DFT results

r2SCAN meta-GGA gives 193Ir Mössbauer spectroscopy of orthorhombic intermetallic Sc2HfIr in Cmcm an Ir Mössbauer isomer shift with respect to iridium metal of 2.59 mm/s.